Calculated properties

With the study of a defect in HSE06 (with r2SCAN+rVV10's lattice and size correction), we obtain for the point defect Hf_Sn in SrSn2O3 (Pcca) a donor ionisation energy EC − ED calculated with HSE06 of 0.65 eV and a deepest defect level from the nearest band edge (HSE06) of 1.13 eV. With the study of a defect in HSE06 (with r2SCAN's lattice and size correction), we obtain for Cl on O's site in SmOF (R-3m) (remark: 4f levels left out) a donor ionisation energy EC − ED calculated with HSE06 of 0.91 eV and a deepest defect level from the nearest band edge (HSE06) of 0.91 eV. With the study of a defect in HSE06 (with r2SCAN's lattice and size correction), we obtain for Cr on Zr's site in ZrO2 (Pca21) a donor ionisation energy EC − ED calculated with HSE06 of 4.38 eV, an EA − E_VBM of the defect (HSE06) of 1.69 eV and a deepest defect level from the nearest band edge (HSE06) of 1.69 eV. Calculations on the point defect W_Si in BeSiAsP (Cc) with the study of a defect in HSE06 (with r2SCAN's lattice and size correction) yield a donor ionisation energy EC − ED calculated with HSE06 of 1.40 eV, an EA − E_VBM of the defect (HSE06) of 1.55 eV and a deepest defect level from the nearest band edge (HSE06) of 0.30 eV. Calculations on Ru on As's site in As2Te2S (R-3m) with the study of a defect in HSE06 (with r2SCAN+rVV10's lattice and size correction) yield a donor ionisation energy EC − ED calculated with HSE06 of 0.80 eV and an EA − E_VBM of the defect (HSE06) of 0.20 eV. Calculations on Sn on In's site in In2S3 (I41/amd) with the study of a defect in HSE06 (with r2SCAN's lattice and size correction) yield a donor ionisation energy EC − ED calculated with HSE06 of 0.40 eV, an EA − E_VBM of the defect (HSE06) of 1.47 eV and a deepest defect level from the nearest band edge (HSE06) of 0.40 eV. Calculations on Sb on Hf's site in CaHf(BO3)2 (R-3) with the study of a defect in HSE06 (with r2SCAN's lattice and size correction) yield a donor ionisation energy EC − ED calculated with HSE06 of 3.02 eV, an EA − E_VBM of the defect (HSE06) of 3.97 eV and a deepest defect level from the nearest band edge (HSE06) of 3.02 eV. With a hydrogen-like model (on r2SCAN's band mass), we obtain for Mo on Cd's site in Cd2OTe (I-42d) (remark: a hydrogen-like estimate) a donor ionisation energy EC − ED calculated with HSE06 of 0.00 eV. With the study of a defect in HSE06 (with r2SCAN's lattice and size correction), we obtain for the point defect H_i in CdBe2Se3 (Fdd2) a donor ionisation energy EC − ED calculated with HSE06 of 1.88 eV, an EA − E_VBM of the defect (HSE06) of 1.46 eV, a deepest defect level from the nearest band edge (HSE06) of 1.46 eV and a formation energy of interstitial H⁺ at the valence band maximum (HSE06, relative to H2 gas) of 0.76 eV. With a hydrogen-like model (on r2SCAN's band mass), we obtain for the point defect Si_Ga in ordered Ga0.75Al0.25P (P-43m) (remark: a hydrogen-like estimate) a donor ionisation energy EC − ED calculated with HSE06 of 0.04 eV and a deepest defect level from the nearest band edge (HSE06) of 0.04 eV. With the study of a defect in HSE06 (with r2SCAN's lattice and size correction), we obtain for the point defect Br_i in Cu2Al2TeS3 (C2) a donor ionisation energy EC − ED calculated with HSE06 of 1.86 eV, an EA − E_VBM of the defect (HSE06) of 0.58 eV and a deepest defect level from the nearest band edge (HSE06) of 0.58 eV. Calculations on the point defect In_Sr in rock salt strontia (Fm-3m) with the study of a defect in HSE06 (with r2SCAN's lattice and size correction) yield a donor ionisation energy EC − ED calculated with HSE06 of 1.42 eV, an EA − E_VBM of the defect (HSE06) of 3.38 eV and a deepest defect level from the nearest band edge (HSE06) of 1.42 eV. With the study of a defect in HSE06 (with r2SCAN's lattice and size correction), we obtain for Te on Hf's site in cotunnite HfO2 (Pnma) a donor ionisation energy EC − ED calculated with HSE06 of 3.56 eV and a deepest defect level from the nearest band edge (HSE06) of 1.44 eV. Calculations on the point defect In_Cd in CdZnSn2As4 (I-4) with a hydrogen-like model (on r2SCAN's band mass) (remark: a hydrogen-like estimate) yield a donor ionisation energy EC − ED calculated with HSE06 of 0.00 eV and a deepest defect level from the nearest band edge (HSE06) of 0.00 eV. Calculations on Sb on Mg's site in Mg4Se3S (R3m) with the study of a defect in HSE06 (with r2SCAN+rVV10's lattice and size correction) yield a donor ionisation energy EC − ED calculated with HSE06 of 1.48 eV, an EA − E_VBM of the defect (HSE06) of 2.89 eV and a deepest defect level from the nearest band edge (HSE06) of 1.48 eV. Calculations on the point defect I_Zr in Er4Zr3O12 (P-1) with the study of a defect in HSE06 (with r2SCAN's lattice and size correction) (remark: 4f levels left out) yield a donor ionisation energy EC − ED calculated with HSE06 of 2.92 eV, an EA − E_VBM of the defect (HSE06) of 2.96 eV and a deepest defect level from the nearest band edge (HSE06) of 2.92 eV.